Calculated properties

Within transition-state theory on RPBE, an isolated Ru atom on Cu(111) precovered with 1/4 monolayer of Cl (remark: not checked against measurements; the search for paths was incomplete; the adatom is metastable, as it's lower once it enters or rearranges the surface; the added element's arrangement is assumed; the prefactor is assumed, and may be tenfold off) is found to have a jump rate per path along the easiest diffusion direction at 25 °C of 820000 s⁻¹, a jump rate per path along the easiest diffusion direction at 100 °C of 2.5e+07 s⁻¹, a jump rate per path along the easiest diffusion direction at 250 °C of 1.3e+09 s⁻¹ and a jump rate per path along the easiest diffusion direction at 400 °C of 1.3e+10 s⁻¹.